{"formula": "wurtzite-structure AlN containing 8.33 at.% magnesium and 8.33 at.% silicon relative to total cations", "case": "zero external stress, random alloy modelled by one Al40Mg4Si4N48 SQS, no domain walls", "xc": "hybrid DFT (HSE06)", "remark": "not checked against measurements", "stiffness tensor element c11 [GPa]": 390, "stiffness tensor element c12 [GPa]": 137, "stiffness tensor element c13 [GPa]": 108, "stiffness tensor element c33 [GPa]": 359, "stiffness tensor element c44 [GPa]": 118}
{"formula": "La-doped wurtzite Al0.83Sc0.17N with La on 4.17% of cation sites", "case": "zero external stress, random alloy modelled by one Al38Sc8La2N48 SQS, no domain walls", "xc": "DFT-LDA", "remark": "not checked against measurements", "stiffness tensor element c11 [GPa]": 313, "stiffness tensor element c12 [GPa]": 146, "stiffness tensor element c13 [GPa]": 126, "stiffness tensor element c33 [GPa]": 266, "stiffness tensor element c44 [GPa]": 90}
{"formula": "polar Pca2₁ phase of ZrO2 with 12.5 cat.% V and N on 6.25% of anion sites", "case": "0 GPa, Zr28V4O60N4 quasirandom supercell, single configuration, single domain, 1-axis on the long axis, 3-axis on the polarization vector as defined from cubic fluorite", "xc": "DFT (r2SCAN)", "remark": "not checked against measurements; the polar phase is strongly distorted; a more distorted form of the stress-free polar phase is lower", "stiffness tensor element c11 [GPa]": 258, "stiffness tensor element c22 [GPa]": 364, "stiffness tensor element c33 [GPa]": 352, "stiffness tensor element c23 [GPa]": 135, "stiffness tensor element c13 [GPa]": 79, "stiffness tensor element c12 [GPa]": 117}
{"formula": "wz-Al0.75Sc0.25N alloyed with P at an anion fraction of 8.33%", "case": "zero external stress, random alloy modelled by one Al36Sc12P4N44 SQS, no domain walls", "xc": "DFT (r2SCAN)", "remark": "not checked against measurements", "stiffness tensor element c11 [GPa]": 309, "stiffness tensor element c12 [GPa]": 145, "stiffness tensor element c13 [GPa]": 109, "stiffness tensor element c33 [GPa]": 249, "stiffness tensor element c44 [GPa]": 97}
{"formula": "wurtzite-structure AlN containing 16.7 at.% zinc and 16.7 at.% titanium relative to total cations", "case": "single-domain (0001) epitaxial film, +1% biaxial strain, alloy modeled by one Al32Zn8Ti8N48 SQS", "xc": "DFT (PBEsol)", "remark": "not checked against measurements", "stiffness tensor element c11 [GPa]": 308, "stiffness tensor element c12 [GPa]": 130, "stiffness tensor element c13 [GPa]": 119, "stiffness tensor element c33 [GPa]": 245, "stiffness tensor element c44 [GPa]": 92}
{"formula": "polar orthorhombic HfO2 (space group 29) with cation-site Mn at 9.38% and compensating O vacancies on 4.69% of the O sublattice", "case": "0 GPa, Hf29Mn3O61 quasirandom supercell, single configuration, single domain, 1-axis on the long axis, 3-axis on the polarization vector as defined from cubic fluorite", "xc": "hybrid DFT (HSE06)", "remark": "not checked against measurements; the polar phase is strongly distorted", "stiffness tensor element c11 [GPa]": 296, "stiffness tensor element c22 [GPa]": 386, "stiffness tensor element c33 [GPa]": 395, "stiffness tensor element c23 [GPa]": 121, "stiffness tensor element c13 [GPa]": 80, "stiffness tensor element c12 [GPa]": 108}
{"formula": "wurtzite-structure AlN containing 12.5 at.% magnesium and 4.17 at.% molybdenum relative to total cations", "case": "zero external stress, random alloy modelled by one Al40Mg6Mo2N48 SQS, no domain walls", "xc": "DFT-LDA", "remark": "not checked against measurements", "stiffness tensor element c11 [GPa]": 346, "stiffness tensor element c12 [GPa]": 139, "stiffness tensor element c13 [GPa]": 115, "stiffness tensor element c33 [GPa]": 277, "stiffness tensor element c44 [GPa]": 102}
{"formula": "polar orthorhombic ZrO2 (space group 29) with cation-site Yb at 18.8% and compensating O vacancies on 4.69% of the O sublattice", "case": "0 GPa, Zr26Yb6O61 quasirandom supercell, single configuration, single domain, 1-axis on the long axis, 3-axis on the polarization vector as defined from cubic fluorite", "xc": "DFT (r2SCAN)", "remark": "not checked against measurements; the polar phase is strongly distorted", "stiffness tensor element c11 [GPa]": 305, "stiffness tensor element c22 [GPa]": 387, "stiffness tensor element c33 [GPa]": 367, "stiffness tensor element c23 [GPa]": 127, "stiffness tensor element c13 [GPa]": 82, "stiffness tensor element c12 [GPa]": 123}
{"formula": "wurtzite ZnO doped with 25% Mg on the cation sites, with the dopants aligned in continuous columns along the c axis", "case": "variable-cell relaxation to zero stress, Zn36Mg12O48 supercell, single-domain state", "xc": "DFT (PBEsol)", "remark": "not checked against measurements", "stiffness tensor element c11 [GPa]": 199, "stiffness tensor element c12 [GPa]": 117, "stiffness tensor element c13 [GPa]": 104, "stiffness tensor element c33 [GPa]": 198, "stiffness tensor element c44 [GPa]": 39}
{"formula": "HfO2 in the polar orthorhombic phase (space group Pca2_1, No. 29) with uncompensated V_O on 3.12% of O sites", "case": "stress-free Hf32O62 cell, monodomain, 1 = long axis, 3 = polarization direction with fluorite as the nonpolar reference", "xc": "hybrid DFT (HSE06)", "remark": "not checked against measurements", "stiffness tensor element c11 [GPa]": 380, "stiffness tensor element c22 [GPa]": 409, "stiffness tensor element c33 [GPa]": 388, "stiffness tensor element c23 [GPa]": 128, "stiffness tensor element c13 [GPa]": 107, "stiffness tensor element c12 [GPa]": 145}
{"formula": "Sc-doped wurtzite AlN with Sc on 27.1% of cation sites", "case": "single-domain (0001) epitaxial film, -1% biaxial strain, alloy modeled by one Al35Sc13N48 SQS", "xc": "DFT-LDA", "remark": "not checked against measurements", "stiffness tensor element c11 [GPa]": 332, "stiffness tensor element c12 [GPa]": 162, "stiffness tensor element c13 [GPa]": 140, "stiffness tensor element c33 [GPa]": 252, "stiffness tensor element c44 [GPa]": 94}
{"formula": "polar orthorhombic (Pca21) Hf0.5Zr0.5O2 with Sc on 3.12% of the cation sites and Ta on 3.12% of the cation sites", "case": "stress-free, one quasi-random Hf15Zr15ScTaO64 cell, single domain, axis 1 the long one and 3 along the polarization as counted from fluorite", "xc": "DFT (r2SCAN)", "remark": "not checked against measurements", "stiffness tensor element c11 [GPa]": 363, "stiffness tensor element c22 [GPa]": 400, "stiffness tensor element c33 [GPa]": 392, "stiffness tensor element c23 [GPa]": 129, "stiffness tensor element c13 [GPa]": 104, "stiffness tensor element c12 [GPa]": 138}
{"formula": "polar orthorhombic ZrO2 (space group 29) with cation-site Ca at 3.12% and compensating O vacancies on 1.56% of the O sublattice", "case": "(001) film with εxx = εyy = 0% in the film plane, one quasirandom Zr31CaO63 supercell, monodomain, index 1 for the long axis, index 3 for the polarization direction relative to fluorite", "xc": "DFT-LDA", "remark": "not checked against measurements", "stiffness tensor element c11 [GPa]": 385, "stiffness tensor element c22 [GPa]": 380, "stiffness tensor element c33 [GPa]": 371, "stiffness tensor element c23 [GPa]": 132, "stiffness tensor element c13 [GPa]": 131, "stiffness tensor element c12 [GPa]": 163}
{"formula": "wurtzite AlN with Sc on 25% of the cation sites", "case": "(0001) film at -2% biaxial strain, one quasi-random Al36Sc12N48 cell, single domain", "xc": "DFT (r2SCAN)", "remark": "not checked against measurements", "stiffness tensor element c11 [GPa]": 355, "stiffness tensor element c12 [GPa]": 165, "stiffness tensor element c13 [GPa]": 131, "stiffness tensor element c33 [GPa]": 303, "stiffness tensor element c44 [GPa]": 94}
{"formula": "polar o-phase HfO2 (Pca2_1) doped with La on 6.25% of cation sites, with 1.56% of the O sites vacant for charge compensation and a further 3.12% vacant uncompensated", "case": "0 GPa, Hf30La2O61 quasirandom supercell, single configuration, single domain, 1-axis on the long axis, 3-axis on the polarization vector as defined from cubic fluorite", "xc": "DFT (r2SCAN)", "remark": "not checked against measurements", "stiffness tensor element c11 [GPa]": 340, "stiffness tensor element c22 [GPa]": 366, "stiffness tensor element c33 [GPa]": 363, "stiffness tensor element c23 [GPa]": 122, "stiffness tensor element c13 [GPa]": 103, "stiffness tensor element c12 [GPa]": 131}
{"formula": "polar orthorhombic (Pca21) HfO2 with Si on 3.12% of the cation sites and Sn on 3.12% of the cation sites", "case": "stress-free, one quasi-random Hf30SiSnO64 cell, single domain, axis 1 the long one and 3 along the polarization as counted from fluorite", "xc": "DFT-LDA", "remark": "not checked against measurements", "stiffness tensor element c11 [GPa]": 370, "stiffness tensor element c22 [GPa]": 401, "stiffness tensor element c33 [GPa]": 398, "stiffness tensor element c23 [GPa]": 139, "stiffness tensor element c13 [GPa]": 117, "stiffness tensor element c12 [GPa]": 144}